Calculated properties

1. alpha-Al2O3 (space group R-3c), Na on Al's site, charge -2, C3 symmetry: r²SCAN average Na–O bond length over 3 bonds to the defect Na 2.028 Å, total spin magnetic moment 0 μB